Computed values

crystal  case  functional  remark  result
fcc Ir(111) with an ordered adlayer of one O atom per primitive surface cell  primitive surface cell  PBEsol + Boltzmann transport  the same calculation in r2SCAN missed its lab check; the layer's order was imposed; the layer has no moiré or disorder to scatter from  non-specularity 1 − p of electron scattering (0 if specular) 0.516; dρ/d(1/t) per surface in the thick-film limit 3.03 μΩ cm nm
hcp Ru(11-21) with a flat, clean surface  primitive surface cell  r2SCAN + Boltzmann transport  this method missed its lab check  non-specularity 1 − p of electron scattering (0 if specular) 0.655; (ρ_film − ρ_0)·t/2 for a thick film with two identical surfaces, averaged over current directions 5.66 μΩ cm nm; one surface's contribution to (ρ − ρ_0)d in a thick film with current along [1-100] 7.31 μΩ cm nm; one surface's contribution to (ρ − ρ_0)d in a thick film with current along [11-2-6] 4.01 μΩ cm nm; surface diffuseness 1 − p of the unrelaxed structure (0 = fully specular) 0.634; thickness-normalized surface resistivity contribution, Δρ·t per surface, thick film, hypothetical perfectly diffuse surface 8.64 μΩ cm nm
Pd/Si-terminated Fe2P-type Pd2Si(0001) roughened by 0.5 monolayer of its own atoms on random lattice sites  mean of 2 samples, cut with its top layer 1.75 Å above the next (Pd/Si) layer, termination variant 1, 145 Å² surface cell  LAK + Boltzmann transport  the same calculation in r2SCAN missed its lab check on pure metals  non-specularity 1 − p of electron scattering (0 if specular) 0.709; dρ/d(1/t) per surface in the thick-film limit 34.08 μΩ cm nm
fluorite AuAl2(110) under a thin melt-quenched SiO2 layer  39 atoms/nm² layer, averaged over 2 samples, 153 Å² surface cell  r2SCAN + Boltzmann transport  this method missed its lab check on pure metals; a learned potential made the layer; the bare face reconstructs in this cell  non-specularity 1 − p of electron scattering (0 if specular) 0.827; (ρ_film − ρ_0)·t/2 for a thick film with two identical surfaces, averaged over current directions 14.69 μΩ cm nm; one surface's contribution to (ρ − ρ_0)d in a thick film with current along [1-10] 14.87 μΩ cm nm; one surface's contribution to (ρ − ρ_0)d in a thick film with current along [001] 14.51 μΩ cm nm
clean, flat (001) facet of MnP-structured PtSi with Si termination  termination whose next layer down is (Pt) at a depth of 0.66 Å, minimal surface unit cell  LAK + Boltzmann transport  the same calculation in r2SCAN missed its lab check on pure metals  non-specularity 1 − p of electron scattering (0 if specular) 0.069; (ρ_film − ρ_0)·t/2 for a thick film with two identical surfaces, averaged over current directions 1.70 μΩ cm nm; one surface's contribution to (ρ − ρ_0)d in a thick film with current along [010] 3.18 μΩ cm nm; one surface's contribution to (ρ − ρ_0)d in a thick film with current along [100] 0.25 μΩ cm nm; surface diffuseness 1 − p of the unrelaxed structure (0 = fully specular) 0.098; thickness-normalized surface resistivity contribution, Δρ·t per surface, thick film, hypothetical perfectly diffuse surface 24.66 μΩ cm nm
fcc rhodium (111) surface with one adsorbed carbon atom per cell  surface unit cell of area 100 Å²  r2SCAN + Boltzmann transport  this method missed its lab check  non-specularity 1 − p of electron scattering (0 if specular) 0.784; dρ/d(1/t) per surface in the thick-film limit 4.06 μΩ cm nm; σ_diff per defect 15.0 Å²; added resistivity × thickness versus the clean surface, scaled to one defect per nm² 0.78 μΩ cm nm
fcc Al(111) with 8.1 H atoms per nm², deposited at random and annealed  mean of 2 samples, 111 Å² surface cell  PBEsol + Boltzmann transport  the same calculation in r2SCAN missed its lab check  non-specularity 1 − p of electron scattering (0 if specular) 0.791; dρ/d(1/t) per surface in the thick-film limit 7.07 μΩ cm nm
melt-quenched MoO2 thin film on bcc Mo(111)  43 atoms/nm² layer, averaged over 2 samples, 155 Å² surface cell  LAK + Boltzmann transport  the same calculation in r2SCAN missed its lab check; a learned potential made the layer  non-specularity 1 − p of electron scattering (0 if specular) 0.743; dρ/d(1/t) per surface in the thick-film limit 8.83 μΩ cm nm
Si-terminated fluorite NiSi2(100) with a flat, clean surface  (1×1) slab  LAK + Boltzmann transport  the same calculation in r2SCAN missed its lab check on pure metals  non-specularity 1 − p of electron scattering (0 if specular) 0.085; dρ/d(1/t) per surface in the thick-film limit 1.80 μΩ cm nm; surface diffuseness 1 − p of the unrelaxed structure (0 = fully specular) 0.101; thickness-normalized surface resistivity contribution, Δρ·t per surface, thick film, hypothetical perfectly diffuse surface 21.13 μΩ cm nm
bcc Mo(211) surface with one Ru adatom per surface cell  surface unit cell of area 146 Å²  PBEsol + Boltzmann transport  the same calculation in r2SCAN missed its lab check  non-specularity 1 − p of electron scattering (0 if specular) 0.587; (ρ_film − ρ_0)·t/2 for a thick film with two identical surfaces, averaged over current directions 6.54 μΩ cm nm; one surface's contribution to (ρ − ρ_0)d in a thick film with current along [1-1-1] 5.92 μΩ cm nm; one surface's contribution to (ρ − ρ_0)d in a thick film with current along [01-1] 7.15 μΩ cm nm; σ_diff per defect 23.3 Å²; added resistivity × thickness versus the clean surface, scaled to one defect per nm² 2.60 μΩ cm nm
CsCl-type IrAl(110) with an ordered adlayer of one O atom per primitive surface cell  (1×1) slab  PBEsol + Boltzmann transport  the same calculation in r2SCAN missed its lab check on pure metals; the layer's order was imposed; the layer has no moiré or disorder to scatter from  non-specularity 1 − p of electron scattering (0 if specular) 0.346; (ρ_film − ρ_0)·t/2 for a thick film with two identical surfaces, averaged over current directions 14.13 μΩ cm nm; one surface's contribution to (ρ − ρ_0)d in a thick film with current along [001] 1.22 μΩ cm nm; one surface's contribution to (ρ − ρ_0)d in a thick film with current along [1-10] 27.46 μΩ cm nm
bcc W(110) with an ordered adlayer of one H atom per primitive surface cell  (1×1) slab  PBEsol + Boltzmann transport  the same calculation in r2SCAN missed its lab check; the layer's order was imposed; the layer has no moiré or disorder to scatter from  non-specularity 1 − p of electron scattering (0 if specular) 0.073; (ρ_film − ρ_0)·t/2 for a thick film with two identical surfaces, averaged over current directions 0.98 μΩ cm nm; one surface's contribution to (ρ − ρ_0)d in a thick film with current along [001] 0.56 μΩ cm nm; one surface's contribution to (ρ − ρ_0)d in a thick film with current along [1-10] 1.39 μΩ cm nm